Simulation summary

SevenNet-0 (machine-learned potential) gives bismuth scandate (P3m1) a formation energy of -2.26 eV/atom.